Computed values

crystal	symmetry	method	reflectance (λ = 450 nm) [%]	reflectance (λ = 550 nm) [%]	reflectance (λ = 633 nm) [%]	reflectance (λ = 650 nm) [%]
Y-Pd-Zn compound YPd2Zn	Pmmn	DFT-r2SCAN	45	46	51	55
scandium zinc aluminum germanide (Sc3ZnAl3Ge2)	P-62m	DFT-r2SCAN	53	58	55	54
La-Au-Ga-Al compound LaAu2GaAl4	P4/nmm	DFT-r2SCAN	50	48	47	46
tantalum platinum silicide (TaPtSi)	Pnma	DFT-r2SCAN	47	46	50	51
barium strontium gallium silicide (BaSrGaSi)	Amm2	DFT-r2SCAN	39	41	43	43
Rb-Bi compound RbBi2	Fd-3m	r²SCAN+rVV10	77	86	91	91
BaMg5Au3	Cmcm	DFT-r2SCAN	66	68	72	73
Zr5Si3N	P63/mcm	DFT-r2SCAN	48	47	48	48
Ba-Pd-Pt compound Ba3Pd8Pt	R-3m	DFT-r2SCAN	50	51	51	51
Zn4Ga5Al2	C2/m	DFT-r2SCAN	84	83	83	83
tin bismuth antimonide (SnBiSb2)	P4/mmm	r²SCAN+rVV10	91	90	89	89
C4OTi5	Immm	DFT-r2SCAN	43	36	33	33
Mn4Co3Rh	I4/mmm	DFT-r2SCAN	56	49	45	44
Ir2PdGa3	P4/mmm	DFT-r2SCAN	41	49	56	57
silver gallium telluride (AgGa2Te4)	P-42m	r²SCAN+rVV10	30	24	22	22
La8PdIn2	Immm	DFT-r2SCAN	60	61	62	63
Sc6InS4	Cmcm	DFT-r2SCAN	35	49	57	58
Ti-V-W compound TiV8W3	P3m1	DFT-r2SCAN	60	59	61	61
Sr-Ni-Sn compound SrNi2Sn	P6_3/mmc	DFT-r2SCAN	44	48	43	44
Nb-Pd-Zn compound NbPdZn2	P4/mmm	DFT-r2SCAN	48	42	57	58
AsAuFLa	P4/nmm	DFT-r2SCAN	54	46	46	45
AlFe2GaMn2Ni2	P-4m2	DFT-r2SCAN	52	51	53	54
Ta-Pt compound TaPt	P4/mmm	DFT-r2SCAN	55	59	61	62
Ba2ScMg3Sn4	P-4m2	DFT-r2SCAN	46	47	48	46